r2SCAN+rVV10 run on pristine In0.5Ga0.5As(110), Hf atom (bonded to 4 Cl, and to As of the surface) of intact adsorbed HfCl4, adsorbed at an areal density of 0.69/nm² (remark: the alloy is an ordered stand-in) finished: min. Hf-Cl bond distance = 2.32 Å, length of the longest hafnium–chlorine bond = 2.50 Å, Hf(adsorbate)-As(surface) bond distance = 2.67 Å, vertical distance above the highest heavy atom of the adsorbate-free surface = 1.9 Å
r2SCAN+rVV10 run on amorphous HfO2 with 6.7 F per nm², Hf atom (bonded to 4 Cl, and to 2 F of the surface) of intact adsorbed HfCl4, coverage 0.84 per nm² (remark: one small patch, and a learned potential made the glass; the surface is metastable, as it has a lower form; a bond of the surface opens) finished: min. Hf-Cl bond distance = 2.32 Å, length of the longest hafnium–chlorine bond = 2.55 Å, shortest Hf–F bond length to the surface = 2.15 Å, longest Hf–F bond length to the surface = 2.17 Å, vertical distance above the highest heavy atom of the adsorbate-free surface = 0.0 Å